Simulation summary

Formula, Symmetry, Case, Functional, Remark, Result
first intermediate in the aqueous cleavage of the Ge-Si bond of Ge(SiH3)(OH)2-SiH3 (a cluster model of SiGe) by F⁻, -, "no further explicit waters, etchant at 1 mol/L, associative path; at this point: adduct", B3LYP-D4/C-PCM, -, Ge(central)–Si(leaving) bond length 2.390 Å; germanium–fluorine distance in the new bond 2.112 Å; angle between the newly formed bond and the leaving-group bond 83 deg
bare Co(0001), -, "reaction [C5H7O2]* + Ru(tmm)(CO)3 → [C5H7O2]Ru(tmm)(CO)2* + CO (Ru(tmm)(CO)3 = tricarbonyl(trimethylenemethane)ruthenium) at a full inhibitor layer of acetylacetone (enol) (bound by Hacac → C5H7O2* + ½ H2; 2.7 per nm²), 1.47 nm² cell", rev-vdW-DF2//r²SCAN+rVV10, not checked against measurements, ΔE_rxn (separated reactants → adsorbed products) 1.30 eV
TiN(111) with a complete O monolayer at the would-be N positions and 1/3 ML of H bound to O, -, "C atom (in C5H9N2, which has no bond to the surface; bonded to 3 H and N; one of 2 alike) of reacted 1,3-dimethylimidazol-2-ylidene (turned into C5H9N2 (with H from the slab, with no bond to the surface)), θ = 1.08 nm⁻²", PBEsol ΔSCF on r²SCAN+rVV10 geometries, "not checked against measurements; an idealized termination; other products may be lower; the hole is probably overscreened in this small cell; a charge-transfer final state, so the main line may lie higher", "core-level C 1s binding-energy shift (relative to C bonded to 3 H and N in gaseous IMe, after adding the adsorbate-free surface's work function) -0.59 eV"
3C-SiC, F-43m, "Ca on Si's site, charge -1, 1 unpaired electron, no free-carrier scattering, 1e20 defects/cm³", PBEsol (partly with r²SCAN force constants) + T-matrix and Boltzmann transport, "the same calculation in r2SCAN missed its lab check on dopants that give free carriers; the defect's scattering is probably a little low; leaves out scattering by the defect's spin or reorientation; may not be converged in the phonon mesh; from a small supercell, whose images affect the defect strongly; sensitive to a small gap between the defect's levels", κL at 200 K 219 W/m·K; κL at 400 K 142 W/m·K; κL at 600 K 105 W/m·K